Within rVV10, Hf2WSSe5 (P3m1, No. 156) is found to have a V/N of 23.7 Å3/atom.
Within PET-OMat-S (machine-learned potential), Ti2W4CN5 (P3m1, No. 156) is found to have a V/N of 10.3 Å3/atom.
TaNb2C3 (P-62c, No. 190) was studied in HSE12, where its V/N equals 11.9 Å3/atom.
Fe2IrAl3 (P4/mmm, No. 123) was studied in r2SCAN, where its V/N equals 12.2 Å3/atom.
Within r2SCAN, KAlSeTe (I2_12_12_1, No. 24) is found to have a V/N of 32.7 Å3/atom.
Within PBEsol, ScAu2Cd (Fm-3m) is found to have a V/N of 18.4 Å3/atom.
Within MACE-MPA-0 (machine-learned potential), HfV2Rh9 (P-3m1, No. 164) is found to have a V/N of 14.4 Å3/atom.
Li2NaTaS4 (P-42m, No. 111) (+4.5% biaxial strain in the (001) plane) was studied in r²SCAN+D3(BJ), where its V/N equals 33.1 Å3/atom.